First-principles data

We ran r2SCAN+rVV10 with the gap of HSE06, with independent particles on Al3 Cd1 Li1 Sb4 (P-42m, No. 111) and found that its film extinction coefficient at 365 nm is 1.74 and its n (film, λ = 365 nm) is 4.78.
We ran r2SCAN with the gap of HSE06, with independent particles on Si1 Sn1 (P6_3mc, No. 186) and found that its film extinction coefficient at 365 nm is 2.83 and its n (film, λ = 365 nm) is 5.10.
We ran r2SCAN, with independent particles on W8CuAl5 (P4/mmm) and found that its film extinction coefficient at 365 nm is 2.72 and its n (film, λ = 365 nm) is 3.56.
When Ru4 Sc3 Sn1 (P4/mmm, No. 123) is calculated with r2SCAN, with independent particles, the film extinction coefficient at 365 nm is 2.58 and the n (film, λ = 365 nm) is 3.52.
We ran r2SCAN, with independent particles on Si4 Ta1 W1 (P4/mmm, No. 123) and found that its film extinction coefficient at 365 nm is 2.39 and its n (film, λ = 365 nm) is 3.96.
When Mo2 N2 Ti1 (R-3m, No. 166) is calculated with r2SCAN, with independent particles, the film extinction coefficient at 365 nm is 2.63 and the n (film, λ = 365 nm) is 3.36.
When Na1 Ni4 O8 (P6_3/mmc, No. 194) is calculated with r2SCAN+U, with independent particles, the film extinction coefficient at 365 nm is 2.26 and the n (film, λ = 365 nm) is 2.32.
We ran r2SCAN with the gap of HSE06, with independent particles on LiScIrP (F-43m) and found that its film extinction coefficient at 365 nm is 1.82 and its n (film, λ = 365 nm) is 3.46.